| Crystal | Symmetry | Theory | Result |
|---|---|---|---|
| Hf4InSnN2 | P-6m2 | r2SCAN | nearest neighbours (Hf–N) 2.24 Å; nearest neighbours (Hf–Sn) 3.02 Å; nearest neighbours (Hf–In) 3.08 Å |
| C8H16CdCl4N6O2 | P-1 | r²SCAN+rVV10 | nearest neighbours (N–H) 1.02 Å; nearest neighbours (C–H) 1.09 Å; nearest neighbours (C–O) 1.21 Å; nearest neighbours (C–N) 1.31 Å; nearest neighbours (H–Cl) 2.17 Å; nearest neighbours (Cd–Cl) 2.47 Å |
| ScNi2RhB | P4/mmm | r2SCAN | nearest neighbours (Ni–B) 1.95 Å; nearest neighbours (Rh–B) 2.03 Å; nearest neighbours (Sc–Rh) 2.76 Å |
| Ba2SnS5 | P2_1/c | r²SCAN+rVV10 | nearest neighbours (S–S) 2.10 Å; nearest neighbours (Sn–S) 2.37 Å; nearest neighbours (Ba–S) 3.15 Å |
| LaCuAu3 | Cmcm | r2SCAN | nearest neighbours (Cu–Au) 2.48 Å; nearest neighbours (La–Au) 3.16 Å |
| Ti4NbAl | Cmcm | r2SCAN | nearest neighbours (Ti–Ti) 2.65 Å; nearest neighbours (Nb–Al) 2.77 Å |
| Ca4ZnAl3 | Pmm2 | r2SCAN | nearest neighbours (Zn–Al) 2.66 Å; nearest neighbours (Al–Al) 2.73 Å; nearest neighbours (Ca–Zn) 3.13 Å; nearest neighbours (Ca–Al) 3.16 Å |
| Ba2RhPdGa6 | R-3m | r2SCAN | nearest neighbours (Rh–Ga) 2.44 Å; nearest neighbours (Pd–Ga) 2.57 Å; nearest neighbours (Ba–Ga) 3.52 Å |
| Sr2YPd4Ga3 | P-4m2 | r2SCAN | nearest neighbours (Pd–Ga) 2.54 Å; nearest neighbours (Y–Pd) 2.80 Å; nearest neighbours (Sr–Pd) 3.34 Å |
| Pr2Ru3Ge5 | Ibam | r2SCAN | nearest neighbours (Ru–Ge) 2.46 Å; nearest neighbours (Pr–Ge) 3.02 Å |
| ordered Cd0.5Zn0.5Se | Pnma | r²SCAN+rVV10 | nearest neighbours (Zn–Se) 2.42 Å; nearest neighbours (Cd–Se) 2.62 Å |
| Rb3La2YO6 | C2/m | r2SCAN | nearest neighbours (Y–O) 2.33 Å; nearest neighbours (La–O) 2.46 Å; nearest neighbours (Rb–O) 2.92 Å |
| CsPmCdSe3 | Cmcm | r²SCAN+rVV10 | nearest neighbours (Cd–Se) 2.60 Å; nearest neighbours (Pm–Se) 2.97 Å; nearest neighbours (Cs–Se) 3.60 Å |
| W2MnFe5B2 | P4/mbm | r2SCAN | nearest neighbours (Fe–B) 2.07 Å; nearest neighbours (W–B) 2.40 Å; nearest neighbours (Mn–Fe) 2.43 Å |
| skutterudite NdRu4Sb12 | - | r2SCAN | nearest neighbours (Ru–Sb) 2.63 Å; nearest neighbours (Nd–Sb) 3.50 Å |
| Mg6CoMnO8 | P4/mmm | r²SCAN+U | nearest neighbours (Co–O) 2.08 Å; nearest neighbours (Mg–O) 2.10 Å; nearest neighbours (Mn–O) 2.12 Å |